{"formula": "β-SiC", "case": "biaxially strained by +3% in the (110) plane", "xc": "GLLB-SC", "effective mass of electrons [m_e]": 0.31, "experiment": "unstrained SiC (zincblende, F-43m): electron mass = 0.31 m_e"}
{"formula": "zinc-blende AlP", "case": "biaxially strained by +3% in the (001) plane", "xc": "LDA (VWN)", "remark": "doubtful: the result may have an error that comes from the set-up or the analysis", "effective mass of electrons [m_e]": 0.37}
{"formula": "MgZnSe2", "sg": "P3m1, No. 156", "xc": "revPBE", "effective mass of electrons [m_e]": 0.14}
{"formula": "CsCl-type RbI", "xc": "DFT (LDA)", "effective mass of electrons [m_e]": 0.26, "experiment": "RbI (Fm-3m): electron mass = 0.72 m_e (polaron mass, cyclotron resonance)"}
{"formula": "BaAgTeF", "sg": "P4/nmm, No. 129", "xc": "DFT-PBEsol", "effective mass of electrons [m_e]": 0.25}
{"formula": "InAlN2", "sg": "R3m, No. 160", "xc": "DFT-r2SCAN", "effective mass of electrons [m_e]": 0.16}
{"formula": "MgTe", "sg": "F-43m", "xc": "DFT-PBEsol", "effective mass of electrons [m_e]": 0.17}
{"formula": "tetragonal PbTiO3", "sg": "P4mm", "case": "-2% biaxial strain in the (001) plane", "xc": "vdW-DF2", "remark": "doubtful", "effective mass of electrons [m_e]": 0.94}
{"formula": "Sr3CaZn2N4", "sg": "Amm2, No. 38", "xc": "DFT (LDA)", "remark": "doubtful", "effective mass of electrons [m_e]": 0.63}
{"formula": "MgCd2Te3", "sg": "P3m1, No. 156", "xc": "DFT-PBEsol", "effective mass of electrons [m_e]": 0.09}
{"formula": "rock-salt CaO", "sg": "Fm-3m", "xc": "DFT-PBEsol", "effective mass of electrons [m_e]": 0.55, "experiment": "CaO (phase not stated): electron mass = 0.5 m_e (700 K, Hall mobility)"}
{"formula": "CsSnP", "sg": "P4/nmm, No. 129", "xc": "DFT-r2SCAN", "effective mass of electrons [m_e]": 1.17}
{"formula": "CaCd2As2", "sg": "P-3m1, No. 164", "xc": "DFT-PBE", "effective mass of electrons [m_e]": 0.04}
{"formula": "La2O2Te", "sg": "I4/mmm, No. 139", "case": "biaxially strained by +1.5% in the (001) plane", "xc": "DFT-PBE", "remark": "doubtful", "effective mass of electrons [m_e]": 0.51}
{"formula": "rutile SnO2", "sg": "P4_2/mnm, No. 136", "xc": "DFT (LDA)", "effective mass of electrons [m_e]": 0.18, "experiment": "electron mass = 0.3 m_e (density-of-states)"}
{"formula": "fluorite-type SrCl2", "xc": "rSCAN", "effective mass of electrons [m_e]": 0.39}
{"formula": "GaAlN2", "sg": "R3m, No. 160", "case": "at p = 3 GPa", "xc": "DFT-PBEsol", "effective mass of electrons [m_e]": 0.23}
{"formula": "CdPbS2", "sg": "P-4m2", "xc": "DFT (LDA)", "effective mass of electrons [m_e]": 0.34}
{"formula": "K2AgBiCl6", "sg": "Fm-3m", "xc": "DFT-r2SCAN", "effective mass of electrons [m_e]": 0.38}
{"formula": "rock-salt PbSe", "sg": "Fm-3m, No. 225", "case": "uniaxial ε_[001] = +3.6%, ε⊥ = 0", "xc": "DFT-PBEsol", "remark": "doubtful: the gap is so narrow that the bands may be inverted", "effective mass of electrons [m_e]": 0.11, "experiment": "unstrained PbSe (NaCl type, Fm-3m): electron mass = 0.3 m_e (300 K, density-of-states)"}
{"formula": "ZrSiC2", "sg": "P3m1, No. 156", "case": "+1.2% uniaxial deformation along [11-20]", "xc": "DFT-r2SCAN", "remark": "doubtful", "effective mass of electrons [m_e]": 0.28}
{"formula": "MgZn2O3", "sg": "I4/mmm, No. 139", "case": "uniaxial ε_[001] = -2.25%, ε⊥ = 0", "xc": "DFT (LDA)", "effective mass of electrons [m_e]": 0.26}
{"formula": "BeTe", "sg": "F-43m", "xc": "DFT-PBEsol", "effective mass of electrons [m_e]": 0.34}
{"formula": "KZnP", "sg": "P-6m2, No. 187", "xc": "WC", "effective mass of electrons [m_e]": 0.13}